At the PBE0-D3(BJ) level, gaseous Y(iPrCp)3 shows a shortest Y-C distance (centre to ligand) of 2.637 Å, a longest Y-C distance (centre to ligand) of 2.720 Å, an intrinsic atomic orbital charge on the central Y of 1.23 e and a Bader charge on the central Y of 1.94 e.
According to r2SCAN, a complex of substitutional C and N in an interstitial position in c-Si (charge +1, Cs symmetry, local vibrational mode: the 5th highest of 5) has an isotope shift of the harmonic wavenumber (¹³C in place of ¹²C at the defect's C) of -15.4 cm-1.
According to DD-PBE0 on r2SCAN geometries, an added Zn atom in a-Al2O3 (electron chemical potential at midgap) (remark: not checked against measurements; a learned potential made the glass) has a most stable charge state of 2 e.
At the HSE06 level, rhombohedral Sn4AuNi2 in R-3m (r2SCAN-relaxed structure) shows a ballistic conductance per area (across the (0001) plane) of 0.435 ×10¹⁵ S/m², a ballistic conductance per area (across the (10-10) plane) of 0.688 ×10¹⁵ S/m², a ballistic conductance per area (across the (11-20) plane) of 0.664 ×10¹⁵ S/m² and a ballistic conductance per area (across the (10-11) plane) of 0.686 ×10¹⁵ S/m².
According to rev-vdW-DF2, the band of the rock of NH2 bonded to Al (mixed with the wag of NH2 bonded to Al; the lower in wavenumber of 2 such; 4 modes per cell) at the reacting site after the step N-H* + HfCl4 → N-HfCl3* + HCl on AlN(10-10) surface with each top-layer Al capped by one NH2 and each top-layer N by one H (0.9 nm² supercell) (remark: the product may have lower forms; less sure, as it couples to atoms that were held) has a harmonic wavenumber (intensity-weighted mean) of 677 cm-1.
At the transition-state theory on rev-vdW-DF2//r2SCAN+rVV10 level, the reaction O-H* + MoO2Cl2 → O-MoO2Cl* + HCl at a full inhibitor layer of HCOOH (bound by HCOOH + OH* → CHO2* + H2O; 4.1 per nm²), less one molecule per cell, on amorphous SiO2 with 4.1 OH per nm² (1.45 nm² cell, gas at 10 Pa) (remark: not checked against measurements; one patch of a glass that a learned potential made; the slab has a lower form; with estimated vibrations) shows a log10 of the net rate per site in s⁻¹, ignoring competing reactions (250 °C) of -4.9, a log10 of the net rate per site in s⁻¹, ignoring competing reactions (400 °C) of -4.0 and a log10 of the net rate per site in s⁻¹, ignoring competing reactions (550 °C) of -3.4.
According to detailed balance with unit sticking on optB88-vdW//rev-vdW-DF2, CH3Cl adsorbed on the Si-terminated NbSi2(10-12) surface (remark: the same calculation in rev-vdW-DF2 missed its lab check on binding energies) has a log10 of the desorption rate constant in s⁻¹ (200 °C) of 11.3, a log10 of the desorption rate constant in s⁻¹ (300 °C) of 11.9 and a log10 of the desorption rate constant in s⁻¹ (400 °C) of 12.3.
According to PBE0-D3(BJ)//ωB97X-D3(BJ), the exit-channel complex of the gas-phase MoOF4 + SiH4 → MoO(SiH3)F3 + HF silylation (2S+1 = 1) (remark: not checked against measurements) has an enthalpy at 298 K relative to the separated reactants of 66.2 kJ/mol.
At the LAK on r2SCAN geometries level, an O atom (of a hydroxyl; neighbours Ga at 1.88 Å (which has 4 O), Zn at 2.05 Å (5 O), Zn at 2.24 Å (5 O); H at 1.010 Å; 1.01 Å from the defect) at interstitial H (charge +1; as a hydroxyl; nearest metals Zn at 2.3 Å, Ga at 2.4 Å, Ga at 2.7 Å, Zn at 2.8 Å and Zn at 3.2 Å) in a-In–Ga–Zn–O with cation ratio In:Ga:Zn = 1:1:4 (remark: such values missed their lab check; a learned potential made the glass; includes a lasting rearrangement of the glass; the sign means little, as η is near 1) shows a quadrupole coupling C_Q of ¹⁷O of -4.71 MHz and a field-gradient asymmetry η of 0.81.
At the B2GP-PLYP-D3(BJ)//ωB97X-D3(BJ) level, electron-impact dissociative attachment of InBrI gas forming InI and Br⁻ (remark: not checked against measurements) shows a thermochemical threshold energy at 0 K of -1.74 eV.
According to HSE06 ΔSCF on r2SCAN+rVV10 geometries, a C atom (in C12H31N4W; bonded to 3 H and N; 0.9 Å above the adsorbate-free surface's top heavy atom) of reacted W(NtBu)2(NMe2)2 (turned into C12H31N4W (with H from the slab, on O)) on amorphous Al2O3 bearing 7.2 OH groups per square nanometer (adsorption density 0.45 nm⁻²) (remark: its lab check passed, but had no case like this; one small patch, and a learned potential made the glass; the surface is metastable, as it has a lower form; other products may be lower) has a core-level C 1s binding energy (from the vacuum level of the adsorbate-free surface, calibrated to one measured line) of 291.59 eV.
At the ωB97M-V//ωB97X-D3(BJ) level, the gas-phase dissociative ionization e⁻ + AlFBr2 → AlBr2 + F⁺ + 2 e⁻ (remark: not checked against measurements) shows a thermochemical threshold energy at 0 K of 23.97 eV.
According to PBEsol, GeO2 anatase (space group I41/amd, zero stress, ideal anatase axes with a ≤ b) has a lattice constant a of 3.723 Å, a lattice constant b of 3.723 Å, a lattice constant c of 9.089 Å and a volume per formula unit of 31.50 Å³.
At the HSE06 level, Pd in an interstitial position in bixbyite In2O3 in Ia-3 (remark: a further charge may be stable; a lower state may be missing; this method missed its lab check) shows a highest stable charge of 4 e and a lowest stable charge of 0.00 e.
At the transition-state theory on HSE06-D3(BJ)//r2SCAN+rVV10 level, the reaction N-H* + Hf(NMe2)4 → N-Hf(NMe2)3* + HNMe2 (Hf(NMe2)4 = tetrakis(dimethylamido)hafnium) at a full inhibitor layer of 1,2,4-triazole (bound by triazole + NH2* → C2H2N3* + NH3; 3.4 per nm²) on a-Si3N4 surface bearing 4.3 NH2 groups and 4.3 NH groups per nm² (1.16 nm² supercell, gas pressure 10 Pa) (remark: not checked against measurements; its edge-sharing tetrahedra may be unusually reactive; no saddle was found; one patch of a glass that a learned potential made; the products lie above the transition state; the slab has a lower form; with estimated vibrations) shows a log10 of the reaction probability per collision (250 °C) of -13.8.
At the RPBE//r2SCAN+rVV10 level, the reaction OH(surface) + 1/2 Cl2(g) → Cl(surface) + 1/2 O2(g) + 1/2 H2(g) on hydroxyl-covered MgO(111) with a starting bridging OH coverage of 13.1 nm⁻², after ligand exchange of 1.1 OH per nm² for Cl (surface unit cell of 0.92 nm²) (remark: not checked against measurements) shows a mean reaction energy (from zero up to this coverage) of 1.17 eV.
At the CCSD(T)//PBE0-D3(BJ) level, the gas-phase reaction MoF5(NH2) → MoF5 + NH2 (remark: not checked against measurements) shows a bond dissociation enthalpy at 298 K of 221.7 kJ/mol.
According to harmonic transition-state theory on r2SCAN+rVV10//rev-vdW-DF2, the reaction CF3C(O)CC(CF3)O* → CF2C(O)CC(CF3)O* + F* on Rh(211) (remark: the same calculation in rev-vdW-DF2 missed its lab check on barriers; the slab's lower magnetic state isn't used) has a log10 of the forward rate constant in s⁻¹ (200 °C) of 2.9, a log10 of the forward rate constant in s⁻¹ (300 °C) of 4.8, a log10 of the forward rate constant in s⁻¹ (400 °C) of 6.1 and a log10 of the backward rate constant in s⁻¹ (300 °C, per site at unit coverages) of -4.1.
According to r2SCAN+rVV10 on rescaled rev-vdW-DF2 geometries, substitutional Mg on one Al site 2.3 Å below the Al-terminated θ-CuAl2(001) surface (remark: the same calculation in rev-vdW-DF2 missed its lab check on pure metals) has a substitution energy (Mg taken from solid Mg, Al returned to solid Al) of 0.24 eV and a segregation energy (from the like site 4.7 Å deep, negative if this site is favored) of 0.14 eV.
At the r2SCAN-D4//ωB97X-D3(BJ) level, the gas-phase dissociative ionization e⁻ + GeMe3(CF3) → GeMe2(CF3)⁺ + CH3 + 2 e⁻ (remark: not checked against measurements) shows a thermochemical threshold energy at 0 K of 10.50 eV.
According to scalar-relativistic Hartree-Fock, a free pair of neutral calcium atoms (lowest-energy state found, with respect to the isolated atoms) (remark: not checked against measurements) has an interaction energy (0.2 Å apart) of 7793.1 eV, an interaction energy (0.25 Å apart) of 5016.2 eV, an interaction energy (0.3 Å apart) of 3313.2 eV, an interaction energy (0.35 Å apart) of 2273.7 eV, an interaction energy (0.4 Å apart) of 1621.7 eV and an interaction energy (0.45 Å apart) of 1187.3 eV.
According to ωB97M-V//ωB97X-D3(BJ), gaseous Pt(PF3)3 (name: tris(trifluorophosphine)platinum) has a change in the cation's energy on relaxing from the neutral's geometry of -1.39 eV and a change in the anion's energy on relaxing from the neutral's geometry of -0.38 eV.
According to HSE06 on r2SCAN geometries, an In atom (neighbours O at 2.08, 2.11, 2.13 and 2.48 Å; H at 1.85 Å; nearest metal Ga at 3.03 Å; 1.85 Å from the defect) at an O vacancy holding one H (charge -1; as H on metal; the missing O was bonded to 2 In and 1 Ga; nearest metals Ga at 1.6 Å, In at 2.1 Å, In at 2.7 Å, Ga at 3.5 Å and Ga at 3.6 Å) in melt-quenched amorphous InGaZnO4 (quench rate 270 K/ps) (remark: such values missed their lab check, which had only other elements; a learned potential made the glass; it may ionize in a larger cell; metals trap two of the electrons, and in HSE06 such forms are almost never as stable as charge +1) has a quadrupole coupling C_Q of ¹¹⁵In of -144 MHz and a field-gradient asymmetry η of 0.76.
At the rev-vdW-DF2 level, the reaction Me-amd* + N2H4* → HMe-amd* + NH2NH* on Ni(111) (HMe-amd: N,N'-dimethylacetamidine, Me-amd: N,N'-dimethylacetamidinate) (remark: this method missed its lab check) shows an activation barrier from the separately adsorbed reactants of 0.61 eV.
At the HSE06 on r2SCAN+rVV10 geometries level, a stack of MoSe2, WSe2 and WSe2 (bottom to top) in AbA CaC AbA stacking (sites lettered from the bottom, anions in capitals, strained to a common lattice) (remark: not checked against measurements) shows a valence band maximum relative to the vacuum above (at Γ) of -5.347 eV, a share of the valence band maximum on layer 1 from the bottom of 14 %, a share of the valence band maximum on layer 2 from the bottom of 59 %, a share of the valence band maximum on layer 3 from the bottom of 27 %, a conduction band minimum relative to the vacuum above (at K) of -3.785 eV and a share of the conduction band minimum on layer 1 from the bottom of 100 %.
According to r2SCAN on r2SCAN+rVV10 geometries, the reaction Si-N + NH3 → Si-NH2 + H-N of one molecule with one Si-N bond in Si46N32C26H28 model of a-SiCN:H at 21 at% H (for a single 1.84 Å bond selected for its low transition-state energy, attacked Si coordinated by 1 N and 3 C, leaving N by 3 Si at 84° and 132° to that bond) (remark: barely checked against measurements; the glass is a bond-switching model; this glass's gap and easiest reactions may be those of defects; probably about 0.2 eV too low, to judge by coupled cluster on molecules) has a transition-state energy (relative to the free gas and the empty glass) of 0.21 eV and an activation barrier (from the molecule's lowest state beside the bond) of 0.28 eV.
At the HSE06 level, the O-site N dopant in amorphous InGaZnO (In/Ga/Zn = 2/2/1) (oxygen position formerly bound to gallium (1.86 Å) and indium (2.09, 2.23 Å), electron chemical potential at the CBM, atomic references ½N2 and ½O2) (remark: a learned potential made the glass; not checked against measurements, and a related check on crystals missed; one site in one model; includes a lasting rearrangement of the glass) shows a formation energy (charge +1) of 5.60 eV.
According to PBE0-D3(BJ)/SMD//B3LYP-D4 with 12 explicit outer waters, the formation of [Ga(C3H6NO2)(H2O)4]²⁺ and 2 H2O from [Ga(H2O)6]³⁺ and C3H6NO2⁻ in aqueous solution (ligand, in any protonation state: L-alaninate) (remark: the same calculation in ωB97M-V/SMD missed its lab check; the method's mean absolute error on like measurements is 2.2 log units) has a log10 of the binding constant at 25 °C of 12.6.
At the r2SCAN-D4//ωB97X-D3(BJ) level, gaseous Rh(C5Me5)(CO) (name: carbonyl(pentamethylcyclopentadienyl)rhodium) (remark: a ground state's spin is unsure) shows an electronic energy of the triplet relative to the singlet of -0.02 eV.
According to HSE06 on r2SCAN geometries, an O atom (bonded to 1 In and 2 Ga; to 2 In and 2 Ga without the defect; 3.61 Å from the defect) at an O vacancy (charge +2; the missing O was bonded to 2 In and 1 Ga; nearest metals In at 2.3 Å, Ga at 2.4 Å, In at 2.4 Å, In at 2.7 Å and Ga at 3.5 Å) in a-In–Ga–Zn–O with cation ratio In:Ga:Zn = 2:1:1 (remark: such values missed their lab check; a learned potential made the glass; includes a lasting rearrangement of the glass) has a quadrupole coupling C_Q of ¹⁷O of -3.53 MHz.
At the PBE0-D3(BJ)//ωB97X-D3(BJ) level, the gas-phase electron-impact dissociative ionization MoSF + e⁻ → S⁺ + MoF + 2e⁻ (remark: not checked against measurements) shows a thermochemical threshold energy at 0 K of 14.88 eV.
At the PBE0-D3(BJ)//ωB97X-D3(BJ) level, the gas-phase dissociative ionization e⁻ + BH(NMe2) → B(NMe2)⁺ + H + 2 e⁻ (remark: not checked against measurements) shows a thermochemical threshold energy at 0 K of 11.30 eV.